HSE06 band edges on the r²SCAN+rVV10 line-up run on a shorted capacitor of tetragonal (P4mm) BaTiO3 (001) between Rh-ended RhAl(001) electrodes, 16 cation planes thick, ending in TiO2 below and BaO above, CsCl-type RhAl strained to fit the film, abrupt single-domain model, polarized toward the top interface (remark: this method missed its lab check; the electrode is strained by up to 5.7%) finished: Schottky barrier for electrons ΦBn (P away from the contact) = 0.71 eV, n-type Schottky barrier with polarisation pointing towards the interface = 0.86 eV, p-type Schottky barrier with polarisation pointing away from the interface = 2.63 eV, Φp (P pointing toward the interface) = 2.48 eV
B2GP-PLYP-D3(BJ)//ωB97X-D3(BJ) run on gaseous BCl(NH2)2, name: diaminochloroborane (remark: not checked against measurements) finished: adiabatic IE = 9.60 eV
B2GP-PLYP-D3(BJ)//ωB97X-D3(BJ) run on gaseous CrH, name: chromium monohydride (remark: not checked against measurements; a ground state's spin is unsure) finished: adiabatic electron affinity (EA_a) = 0.37 eV, vertical photodetachment energy of the anion = 0.39 eV
DD-r²SCAN run on wurtzite AlN, C_N-Li_Al associate, in its lowest form at each charge (remark: the pair may not be bound; not checked against measurements) finished: V_rel (q = -3, EF = VBM) = 9.9 Å³, relaxation volume at charge -3, Fermi level at the bottom of the conduction band = -11.2 Å³, ∂E^f/∂ε_biax, (001) plane, tensile ε > 0, q = -3, EF = VBM = -632 meV/%, strain coefficient of the formation energy for uniaxial stress along [100], tension positive, charge state q = -3, EF = VBM = -225 meV/%
CCSD(T)//ωB97X-D3(BJ) run on gaseous PdF3, name: palladium trifluoride (remark: not checked against measurements; spin-contaminated) finished: vertical IP = 12.75 eV
transition-state theory on optB88-vdW//r²SCAN+rVV10 run on amorphous HfO2 with 6.7 OH per nm², reaction O-H* + HfCl4 → O-HfCl3* + HCl at a full inhibitor layer of bis(dimethylamino)dimethylsilane (bound by SiMe2(NMe2)2 + H* → SiC4H12N* + C2H7N; 1.7 per nm²), 1.19 nm² cell, gas at 10 Pa (remark: not checked against measurements; one patch of a glass that a learned potential made; other bonds change too; with estimated vibrations) finished: log10(k_rev/s⁻¹) at 250 °C = -4.0, Ea for desorption of the gaseous product (Arrhenius, 250 °C) = 0.34 eV, decadic logarithm of the rate constant for release of the gaseous product from the surface in s⁻¹ at 250 °C = 10.9
r²SCAN+rVV10//rev-vdW-DF2 run on SiHCl2* → SiHCl* + Cl* on Si-terminated HfSi(210) (b < c < a) (remark: the same calculation in rev-vdW-DF2 missed its lab check) finished: ETS − EIS, with the adsorbed reactant as initial state = 0.16 eV
RPBE//rev-vdW-DF2 run on bond scission in Mo(NH)(OH)Cl* to give Mo(OH)Cl* and NH* on a β-Mo2N(001) slab terminated by Mo and N atoms (remark: this method puts whole depositions too far uphill) finished: surface reaction energy ΔE, each adsorbate in its own cell = 0.10 eV